(110)-oriented cubic perovskite KMnF$_3$ surface, outermost layer half a layer of F, subsurface KMnF, from the bulk band edges
functional: r²SCAN+U
conduction band minimum below the vacuum level: 1.94 eV

(010)-oriented monoclinic SrCaYRuO$_6$ surface (space group Pc), outermost layer O, subsurface O and Sr, from the bulk band edges
functional: DFT (r2SCAN)
conduction band minimum below the vacuum level: 3.88 eV

SrCaZn2F8 (space group I-4), (101) surface, ending in F over Zn, F, F and SrF, from the bulk band edges
functional: DFT (r2SCAN)
conduction band minimum below the vacuum level: 2.76 eV

(101)-oriented orthorhombic La$_2$TiO$_5$ surface (space group Pnma), outermost layer O, subsurface Ti, from the bulk band edges
functional: DFT (r2SCAN)
conduction band minimum below the vacuum level: 1.95 eV